r²SCAN ΔSCF gives the H_i–V_Ti center in tetragonal strontium titanium oxide (charge -3, atom: Sr with 12 O at 2.55 to 3.01 Å, 3.2 Å from the defect) (remark: such values missed their lab check, which had only other elements) a core-level Sr 3d binding-energy shift (relative to the perfect crystal) of 0.04 eV, an initial-state part of the Sr 3d shift (relative to the perfect crystal) of 0.04 eV and a final-state (screening) part of the Sr 3d shift (relative to the perfect crystal) of 0.00 eV.